{"formula": "single Ru adatom on Ru(0001) with a 3:1 Ru:Zr mixed surface layer", "xc": "transition-state theory on RPBE with r2SCAN+rVV10's prefactor", "remark": "not checked against measurements; the added element's arrangement is assumed", "rate per path of hopping in the easiest direction (25 °C) [s⁻¹]": 1.2e-07, "rate per path of hopping in the easiest direction (100 °C) [s⁻¹]": 0.00096, "rate per path of hopping in the easiest direction (250 °C) [s⁻¹]": 28, "rate per path of hopping in the easiest direction (400 °C) [s⁻¹]": 8600}
{"formula": "gaseous SiH2(nPr)", "case": "name: dihydrido(propyl)silicon", "xc": "B2GP-PLYP-D3(BJ)//ωB97X-D3(BJ)", "adiabatic electron affinity [eV]": 1.11}
{"formula": "amorphous InGaZnO4 of low density (5.24 g/cm³)", "case": "O atom (bonded to 2 In and 1 Ga; 3.49 Å from the defect) at interstitial H (charge -1; as H on metal; nearest metals Zn at 1.7 Å, Zn at 1.8 Å, Ga at 3.3 Å, In at 3.5 Å and In at 3.6 Å)", "xc": "DFT-r2SCAN", "remark": "such values missed their lab check; a learned potential made the glass; usually not the lowest form at this charge; includes a lasting rearrangement of the glass", "quadrupole coupling C_Q of ¹⁷O [MHz]": 5.27, "field-gradient asymmetry η": 0.26}
{"formula": "adsorbed MoO2Cl2 on amorphous HfO2 at an OH coverage of 6.7 groups per nm²", "case": "not dissociated, surface concentration 0.84E14 cm-2", "xc": "r2SCAN+rVV10", "remark": "one small patch, and a learned potential made the glass", "net Bader charge on the adsorbate [e]": -0.22, "vacuum level shift on adsorption [eV]": 0.81}
{"formula": "Si(111), with one H on each top Si atom, then modified (added HF: 5.2 per nm²)", "case": "recoil ejection of SiF3 from the surface, kick along the outward normal to the group SiF3 as a whole, which has 1 Si-Si bond to the surface and whose Si lies 1.13 Å below the highest atom, 1.15 nm² cell at 0 K, one trajectory after a recoil of 6.271 eV", "xc": "r2SCAN molecular dynamics", "gain in potential energy (at 14.8 fs) [eV]": 0.37, "gain in potential energy (at 28.3 fs) [eV]": 0.94, "gain in potential energy (at 43.3 fs) [eV]": 1.52, "gain in potential energy (at 61.3 fs) [eV]": 2.04, "gain in potential energy (at 82.3 fs) [eV]": 2.49, "gain in potential energy (at 109.3 fs) [eV]": 3.12}
{"formula": "aqueous complexation reaction [In(H2O)6]3+ + C3H4N2 = [In(C3H4N2)(H2O)5]3+ + H2O", "case": "ligand, in any protonation state: imidazole", "xc": "r2SCAN-D4/SMD//B3LYP-D4 with no outer waters", "remark": "the same calculation in ωB97M-V/SMD missed its lab check; the method's mean absolute error on like measurements is 8.8 log units", "log10 of the binding constant at 25 °C": 6.3}
{"formula": "P_Mo defect 1.1 Å beneath the Si-terminated surface of tetragonal MoSi2(112)", "case": "P displaced from the lattice site after relaxation", "xc": "RPBE on rescaled rev-vdW-DF2 geometries", "remark": "the same calculation in rev-vdW-DF2 missed its lab check on pure metals", "substitution energy (P taken from gaseous PH3 minus 3/2 H2, Mo returned to solid Mo) [eV]": 2.44, "segregation energy (from the like site 5.0 Å deep, negative if this site is favored) [eV]": -2.19}
{"formula": "pseudomorphic V on Cu(110)", "xc": "r2SCAN+rVV10", "biaxial misfit strain (positive if stretched) (against fcc (110) at the same volume per atom) [%]": -5.0}
{"formula": "gas-phase reaction InCl2(OEt) → InCl2(OH) + C2H4", "xc": "CCSD(T)//PBE0-D3(BJ)", "remark": "not checked against measurements", "reaction enthalpy at 298 K [kJ/mol]": 50.2}
{"formula": "an isolated pair of neutral P and Ar atoms", "case": "lowest electronic state found, head-on collision, by centre-of-mass energy", "xc": "scalar-relativistic MP2", "remark": "not checked against measurements", "distance of closest approach (at 1 eV) [Å]": 2.469, "distance of closest approach (at 3 eV) [Å]": 1.973, "distance of closest approach (at 10 eV) [Å]": 1.520, "distance of closest approach (at 30 eV) [Å]": 1.240, "distance of closest approach (at 100 eV) [Å]": 0.955, "distance of closest approach (at 300 eV) [Å]": 0.669}
{"formula": "Al3Sc", "sg": "Pm-3m", "case": "Al lattice sites left vacant at random, 8% of Al sites, equivalent to 5.8 per 100 total lattice sites", "xc": "DFT-PBEsol", "density [g/cm³]": 2.96, "volume change from the perfect crystal with as many sites (uncertain by 0.5 points or more) [%]": -0.9}
{"formula": "Si0.5Ge0.5(100)-(2×1), with one H on each dimer atom", "case": "reaction Ge-H* + SiH2Cl2 → Ge-SiH2Cl* + HCl, 1.22 nm² cell", "xc": "rev-vdW-DF2//r2SCAN+rVV10", "remark": "not checked against measurements; one random arrangement of the alloy", "reaction energy (from the separated reactants to the adsorbed products) [eV]": 0.29, "reaction energy (from the separated reactants to the separated products) [eV]": 0.44, "desorption energy of the gaseous product [eV]": 0.15}
{"formula": "decomposition of adsorbed CHC to adsorbed CH and adsorbed atomic carbon on Al-terminated Al3Ti(110)", "xc": "optB88-vdW//rev-vdW-DF2", "remark": "the same calculation in rev-vdW-DF2 missed its lab check; the saddle has no imaginary mode on a rigid slab", "activation barrier from the adsorbed reactant [eV]": 0.78}
{"formula": "Hf3Cu4Ge2", "sg": "P-62m", "case": "DFT-r2SCAN optimised crystal structure", "xc": "PBEsol + Boltzmann transport with a constant mean free path", "remark": "the same calculation in r2SCAN missed its lab check", "ordinary weak-field Hall coefficient at 295 K (negative if electron-like) (field along a) [×10⁻¹⁰ m³/C]": -7.64, "ordinary weak-field Hall coefficient at 295 K (negative if electron-like) (field along c) [×10⁻¹⁰ m³/C]": -1.57, "ordinary weak-field Hall coefficient at 295 K (negative if electron-like) (averaged over directions) [×10⁻¹⁰ m³/C]": -5.62}
{"formula": "gas-phase negative ion formation via e⁻ + BH2I → BH2⁻ + I", "xc": "ωB97M-V//ωB97X-D3(BJ)", "remark": "not checked against measurements; a ground state's spin is unsure", "thermochemical threshold energy at 0 K [eV]": 3.40}
{"formula": "elementary step CF* -> C* + F* on the Rh(211) surface", "xc": "harmonic transition-state theory on optB88-vdW//rev-vdW-DF2", "remark": "the same calculation in rev-vdW-DF2 missed its lab check on barriers", "log10 of the forward rate constant in s⁻¹ (200 °C)": 5.7, "log10 of the forward rate constant in s⁻¹ (300 °C)": 7.0, "log10 of the forward rate constant in s⁻¹ (400 °C)": 8.0, "log10 of the backward rate constant in s⁻¹ (300 °C, per site at unit coverages)": 1.5}